Calculations on the reaction Ru(EtCp)(dmpd)* → Ru(CH3C(CH)CHC(CH2)CH3)(EtCp)* + H* on Ru(0001) precovered with 1.3 dmpd per nm² (1.59 nm² cell, dmpd: 2,4-dimethylpentadienyl) with optB88-vdW//rev-vdW-DF2 (remark: the same calculation in rev-vdW-DF2 missed its lab check on clean surfaces' barriers; any barrier to entering the layer is left out) yield an energy of the transition state relative to the gas-phase reactant of -0.44 eV.
Calculations on the reaction Al(CH3)Br2* → AlBr2* + CH3* on Mo(110) with optB88-vdW//rev-vdW-DF2 (remark: the same calculation in rev-vdW-DF2 missed its lab check; a lower path, on which other bonds change too, may exist; only an estimate, as no saddle converged; a reactant or product has no intact minimum) yield an energy of the transition state relative to the gas-phase reactant of -0.08 eV.